With r2SCAN, we obtain for orthorhombic Fr<sub>2</sub>TlIn<sub>3</sub>Cl<sub>6</sub> (Amm2) (remark: doubtful: the cell and its end members may not have kept one structure) a ΔE<sub>mix</sub> vs. I4/mmm FrTl<sub>2</sub>Cl<sub>3</sub> and I4/mmm FrIn<sub>2</sub>Cl<sub>3</sub> of -11.90 meV/atom.
With PBEsol, we obtain for orthorhombic Fr<sub>2</sub>Tl<sub>3</sub>InCl<sub>6</sub> (Amm2) (remark: doubtful: the cell and its end members may not have kept one structure) a ΔE<sub>mix</sub> vs. I4/mmm FrTl<sub>2</sub>Cl<sub>3</sub> and I4/mmm FrIn<sub>2</sub>Cl<sub>3</sub> of -2.673 meV/atom.